[r2SCAN] Y2NbVO8 (I-4m2), -0.5% biaxial strain in the (110) plane: strain energy per atom = 0.473 meV per atom, average in-plane stress (σxx + σyy)/2 (tensile > 0) = -0.934 GPa